Simulation summary

- holmium iridium silicide Ho2Ir2Si (space group C2/c): DFT-r2SCAN electrical resistivity at 300 K 99.7 μΩ cm
- SbSe2 (space group C2/m), carriers: holes, level: amset, length: 16, thickness: 5, oxide: 1, gates: 2, supply: 0.7, off: -8, permittivity: 11.1: DFT-r2SCAN hole drift mobility along the source–drain axis 166 cm² V⁻¹ s⁻¹, polar optical phonon scattering rate of holes in the channel 65.6 per ps
- Cu3AsSe2S2 (space group C2), (1 0 1) surface plane: DFT-r2SCAN workfunction 5.43 eV
- intermetallic Ca2Ir3Al9 (space group Cmcm): DFT-r2SCAN calculated band gap E_g 0.00 eV
- barium strontium oxide BaSrO2 (space group R-3m): r2SCANh ε_inf 3.59, lowest optical phonon frequency ω_opt(Γ) 79 cm-1, maximum zone-center phonon frequency with LO-TO splitting 446 cm-1
- nickel germanide NiGe (space group P2_13): DFT-r2SCAN calculated density 8.55 g/cm3, crystal binding energy relative to isolated atoms 4.35 eV atom⁻¹, density of states at the Fermi level 0.244 per eV per atom
- calcium nickel germanide CaNiGe2 (space group Cmcm): DFT-r2SCAN intermediate principal plasma energy normalized to the largest 0.90, solar absorptance of a flat surface 45 %, daylight transmittance at a film thickness of 200 nm 0.00 %, localized surface plasmon resonance quality factor −ε_1/ε_2 at 555 nm 0.00, reflectance at 555 nm 40 %, difference in reflectivity between polarization directions at a wavelength of 555 nm 4 points
- nickel palladium silicide Ni3PdSi4 (space group P2_1/m), (0 1 2) surface plane, no spin: DFT-r2SCAN surface energy γ 1.54 J m-2
- SrGeSe2 (space group P2_1/c), temperature: 300: r2SCAN+rVV10 largest eigenvalue of κ_lat (r2SCAN, phonon BTE, T = 300 K) 3.09 W/m·K, r2SCAN-BTE orientationally averaged lattice thermal conductivity at room temperature in the isotopically pure limit 2.20 W/m·K, four-phonon contribution to the total scattering rate of heat-carrying phonons at room temperature (BTE, r2SCAN) 8.9 %, phonon mean free path at 50% cumulative lattice thermal conductivity at room temperature (BTE, r2SCAN) 11.3 nm, κ_lat along the a axis at room temperature from the phonon Boltzmann equation in r2SCAN 2.24 W/m·K, r2SCAN lattice thermal conductivity κ_L in the b direction at room temperature from the phonon Boltzmann equation 1.27 W/m·K
- barium aluminum oxide BaAl4O7 (space group C2/c), (1 1 -1) surface plane: DFT-r2SCAN surface energy γ 1.32 J m-2
- Sc7In3 (space group Immm): DFT-r2SCAN calculated density 4.72 g/cm3, energy relative to the most stable decomposition products 15 meV atom⁻¹, crystal binding energy relative to isolated atoms 3.96 eV atom⁻¹, density of states at the Fermi level 0.57 per eV per atom
- CuAl2-type FeSn2: DFT-r2SCAN formation energy per atom 0.12 eV atom⁻¹
- intermetallic YScZn (space group P4/nmm): DFT-PBEsol formation energy per atom -0.22 eV atom⁻¹
- Mg2GaSbN4 (space group Pmn2_1): DD-r2SCANH with spin-orbit coupling calculated band gap E_g 3.24 eV
- Sc3Zr3N4 (space group C2/m): DFT-r2SCAN calculated density 5.37 g/cm3, energy relative to the most stable decomposition products 93 meV atom⁻¹, crystal binding energy relative to isolated atoms 6.47 eV atom⁻¹, density of states at the Fermi level 0.46 per eV per atom
- K2Sb4S7 (space group C2/c): DFT-HSE06 calculated smallest valence-to-conduction band separation at the same k-point 2.31 eV